Task: estimate the r2SCAN+rVV10 result for Cs2Zn3SnTe6 (space group C2/c).
Answer: G-modulus 9 GPa and Young modulus 25 GPa

Q: What does r2SCAN give for ScGaAs2 (space group Pmc2_1)?
A: The r2SCAN-calculated ε_inf is 10.33.

Q: What does r2SCAN give for MnFe2Co3 (space group P-3m1)?
A: The largest site-resolved magnetic moment is 3.26 μB, the saturation magnetisation μ_0M_s is 2.37 T, the absolute spin polarisation at the Fermi level is 79 % and the magnetic energy difference ΔE = E_other − EFM (lowest-energy other order) is 210 meV per magnetic atom.

Q: What does r2SCAN give for Mg31ZnO32 (space group Pm-3m) (temperature: 300)?
A: The fractional four-phonon contribution to the inverse lifetime of heat-carrying phonons at 300 K from Boltzmann transport theory at the r2SCAN level is 5.0 % and the phonon mean free path at which the normalized cumulative κL reaches 0.5 (BTE with r2SCAN, T = 300 K) is 219.9 nm.

Q: What does r2SCAN+rVV10 give for the (011) surface of RbNbSe3 (space group P212121)?
A: The IP is 5.42 eV.

Q: What does HSE06 give for ZnGaAsS (space group Pmm2) (carriers: holes) (remark: or more)?
A: The HSE06 hole effective mass along the heaviest direction is 50 m0.

Task: estimate the r2SCAN result for RbPd5Sb3 (space group Cmcm).
Answer: majority-minus-minority spin polarisation of the current 0.00 %, smallest unscreened plasma frequency for any polarisation direction 2.46 eV, maximum plasma frequency over all directions 3.39 eV, resistivity–MFP product 26.2 10⁻¹⁶ Ω m², minimum ρλ over the transport axes 19.8 10⁻¹⁶ Ω m² and worst-axis ρλ product 32.8 10⁻¹⁶ Ω m²

Q: What does r2SCAN give for Al20Si4P15 (space group Pmma)?
A: The G-modulus is 46 GPa and the Young modulus is 118 GPa.

Task: estimate the Boltzmann equation in PET-MAD, on a structure that the potential relaxed and DFT didn't result for ZnBe3Te4 (space group P-43m) (temperature: 300).
Answer: fractional contribution of the wave-like channel to κph at T = 300 K from the BTE using a machine-learning potential (MLP) 0.83 %, four-phonon scattering fraction for heat-carrying phonons at 300 K (BTE, MLIP) 8.8 %, mean free path above which phonons carry half of the heat at 300 K (Boltzmann transport, machine-learned potential) 204.7 nm, BTE-calculated a-axis lattice thermal conductivity κL at T = 300 K using a machine learning potential (MLP) 26.73 W/(m K), lattice thermal conductivity along the b axis at 300 K from the Boltzmann transport equation with a machine-learning potential 26.73 W/(m K) and c-axis lattice thermal conductivity at 300 K from the Boltzmann transport equation with a machine-learned potential 26.73 W/(m K)

Q: What does r2SCAN give for Ta3Bi13H4 (space group Pmma)?
A: The total magnetic moment per atom is 0.00 Bohr magnetons per atom.

Q: What does HSE06 give for Sb2Te2S (space group R-3m)?
A: The calculated Eg (direct) is 0.46 eV.

Q: What does r2SCAN give for Rb2Ga2O(AsO4)2 (space group P-1)?
A: The total magnetic moment per atom is 0.00 Bohr magnetons per atom.

Q: What does r2SCAN give for strontium aluminate (space group P2_1) (temperature: 600)?
A: The c-axis lattice thermal conductivity at 600 K from the Boltzmann transport equation with r2SCAN is 1.92 W/(m K).

Task: estimate the r2SCAN result for Sr2Zr7O16 (space group R-3).
Answer: total magnetic moment per atom 0.00 Bohr magnetons per atom

Q: What does r2SCAN+rVV10 give for tetragonal germanium disulfide (space group I-42d) (temperature: 300)?
A: The largest eigenvalue of κ_lat (r2SCAN, phonon BTE, T = 300 K) is 9.38 W/(m K), the lattice contribution to the thermal conductivity at 300 K (directional average, single isotope per element, r2SCAN + BTE) is 7.36 W/(m K), the fractional four-phonon contribution to the inverse lifetime of heat-carrying phonons at 300 K from Boltzmann transport theory at the r2SCAN level is 10.0 %, the phonon mean free path at which the normalized cumulative κL reaches 0.5 (BTE with r2SCAN, T = 300 K) is 37.0 nm, the κL along a at 300 K (BTE, r2SCAN) is 6.01 W/(m K) and the r2SCAN lattice thermal conductivity κL in the b direction at 300 K from the phonon Boltzmann equation is 6.01 W/(m K).

Task: estimate the r2SCAN+rVV10 result for SrZr2N3 (space group P-3m1).
Answer: formation energy -1.78 eV atom⁻¹

Q: What does HSE06 give for Li2BeSiS4 (space group I-42m)?
A: The mean atomic volume is 17.5 A^3/atom.

Q: What does r2SCAN+U give for Nd4NiMn3O12 (space group P-1) (remark: 4f moments left out)?
A: The largest site-resolved magnetic moment is 3.36 μB, the saturation magnetisation μ_0M_s is 0.65 T and the magnetic energy difference ΔE = E_other − EFM (lowest-energy other order) is 16 meV per magnetic atom.

Q: What does r2SCAN+rVV10 give for TaCl3 (space group P-62m)?
A: The calculated E_gap is 0.82 eV.

Q: What does r2SCAN give for CsHf4Zr6As8Te4 (space group P2/m)?
A: The formation energy is -1.20 eV atom⁻¹.

Task: estimate the r2SCAN result for lead fluorosilicate (space group C2/c).
Answer: r2SCAN-calculated ε_inf 2.59

Q: What does r2SCAN give for Fe3Al4Si (space group P4/mmm)?
A: The largest site-resolved magnetic moment is 0.48 μB, the saturation magnetisation μ_0M_s is 0.00 T and the magnetic energy difference ΔE = E_other − EFM (lowest-energy other order) is -123 meV per magnetic atom.

Task: estimate the r2SCAN result for MgGa6Al5Nb3O24 (space group Cm).
Answer: formation energy -2.69 eV atom⁻¹

Q: What does HSE06 give for Ba2ZnS2F2 (space group P-4m2)?
A: The formation energy is -2.61 eV atom⁻¹.